Calculated properties

| formula | space group | system | method | remark | electron affinity (EA) [eV] |
|---|---|---|---|---|---|
| ordered VOCl$_{0.5}$Br$_{0.5}$ | Pmm2, no. 25 | isolated sheet, 2-layer stack | LDA+U | doubtful | 5.0 |